* AgBC4N4 (P-43m), +0.8% uniaxial strain along [001]: DD-r2SCANH calculated energy band gap 8.5 eV
* orthorhombic ScCN2F (Cmcm): DFT (PBEsol) mean atomic volume 10 Å³ per atom
* monoclinic Pb2Co (C2/m): DFT (PBEsol) bulk modulus K 65 GPa
* Ta2NiAs (P21/m): MACE-MPA-0 (machine-learned potential) bulk modulus K 229 GPa